According to HISS, an O vacancy near the interface of an amorphous Al2O3 layer on a MoS2 monolayer (2.1 Å deep in the a-Al2O3 layer measured from interface 1, bonded to 3 Al) (remark: one site in one model; one charge is only metastable; a nearby site is lower; a lower state of another sort isn't counted; includes a wider rearrangement of the stack; not converged with the cell's size; an unsure charge correction; a lower structure may be missing; the same calculation in HSE06 missed its lab check) has an E_t − E_V (+2/+1, ML MoS2) of 3.37 eV and an E_t − E_V (+2/0, ML MoS2) of 2.64 eV.